1. gaseous P(O)H2, name: dihydridooxophosphorus: binary-encounter-Bethe (BEB) theory on Hartree-Fock orbitals with an ωB97M-V threshold (remark: not checked against measurements) electron-impact ionisation rate coefficient for Maxwellian electrons at kT = 2 eV 1e-16 m³/s, electron-impact ionisation rate coefficient for Maxwellian electrons at kT = 3 eV 8.8e-16 m³/s, electron-impact ionisation rate coefficient for Maxwellian electrons at kT = 5 eV 6e-15 m³/s, electron-impact ionisation rate coefficient for Maxwellian electrons at kT = 10 eV 3.3e-14 m³/s
2. interstitial hydrogen near the interface between amorphous Hf0.5Zr0.5O2 and the underlying amorphous SiO2, depth of 4.5 Å in amorphous Hf0.5Zr0.5O2 from interface 1, 1 O neighbor(s) in charge state +2, 1 Hf and 1 Zr neighbor(s) in charge state -2: HISS (remark: one site in one model; a metastable level in HSE06; the H stays a proton, with its electrons on the stack's own atoms; its depth differs with its charge; the same calculation in HSE06 missed its lab check) ε(0/-1) − E_VBM, a-Hf0.5Zr0.5O2 3.13 eV
3. amorphous In-Ga-Zn oxide (In:Ga:Zn = 5:1:3), O atom (bonded to 2 In, 1 Ga and 1 Zn; 3.37 Å from the defect) at interstitial H (charge -1; as H on metal; nearest metals In at 2.0 Å, In at 2.1 Å, In at 2.3 Å, Zn at 2.8 Å and Ga at 3.4 Å): r²SCAN (remark: not checked against measurements; a learned potential made the glass; usually not the lowest form at this charge; without the cell's charged background, about 0.2 eV higher per unit of positive charge; with the core hole its sign may differ) initial-state O 1s binding energy relative to the average for oxygen in the defect-free film -0.12 eV, initial-state O 1s core-level binding energy shift relative to the same atom in the defect-free structure -0.16 eV
4. H⁺ fragment ion production via e⁻ + CdH2 → CdH + H⁺ + 2e⁻ in the gas phase: ωB97M-V//ωB97X-D3(BJ) (remark: not checked against measurements) thermochemical threshold Eth(0 K) 16.57 eV
5. gas-phase dissociative electron attachment e⁻ + GeMe3(Me-amd) → GeMe2(Me-amd)⁻ + CH3, Me-amd: N,N'-dimethylacetamidinato: ωB97M-V//ωB97X-D3(BJ) (remark: not checked against measurements) thermochemical threshold Eth(0 K) 1.69 eV
6. clean Ge(001)-(2×1), reaction SiH3CH3(g) → SiH2CH3* + H* (dissociative adsorption) at neighbouring atoms of two dimers in one row (bare Ge and bare Ge), surface supercell of 2.56 nm²: RPBE//r2SCAN+rVV10 (remark: r2SCAN+rVV10 missed its lab check on barriers) ΔE‡ (from the adsorbed state) 0.69 eV, apparent activation energy (TS relative to the separated reactants) 0.78 eV, energy barrier of the reverse step 1.37 eV, max(Ej − Ei) over all states i and later states j of the reaction path 0.78 eV
7. MeSH adsorbed on bare β-Mo2N(001), coverage 0.69 per nm², reacted: split into CH3S (on Mo) and H (on Mo), 1 S-H bond opened: rev-vdW-DF2 (remark: the same calculation in r2SCAN+rVV10 missed its lab check; the surface is metastable, as it has a lower form; other products may be lower) reactive adsorption energy from the gas (negative if exothermic) -2.73 eV
8. gaseous WH, name: tungsten monohydride: CCSD(T)//ωB97X-D3(BJ) (remark: not checked against measurements; includes a large, rough spin-orbit shift) IP_vert 7.98 eV, ionization energy (adiabatic) 7.98 eV, vertical electron affinity (VEA) 1.00 eV, adiabatic electron affinity Eea 1.02 eV, vertical photodetachment energy of the anion 1.03 eV